First-principles data

According to transition-state theory on RPBE//r2SCAN+rVV10, the etch step (*O)3Si(SH) + H2O(g) → (*O)2Si(OH)(SH) + *OH (H2O breaking the Si-O back bond) on (101)-oriented α-cristobalite SiO$_{2}$ with 4.9 single surface silanol groups per square nanometer (1.63 nm² cell) (remark: r2SCAN+rVV10 missed its lab check on barriers) has a log10 of the elementary-step rate per free surface site in s⁻¹ from the gas at p = 1 Torr and T = 25 °C of -26.8, a log10 of the elementary-step rate per free surface site in s⁻¹ from the gas at p = 1 Torr and T = 250 °C of -14.6, a log10 of the elementary-step rate per free surface site in s⁻¹ from the gas at p = 1 Torr and T = 600 °C of -8.0, a log10 of the rate constant in s⁻¹ for reaction from the adsorbed state at 25 °C of -20.8 and a log10 of the rate constant in s⁻¹ for reaction from the adsorbed state at 250 °C of -7.0.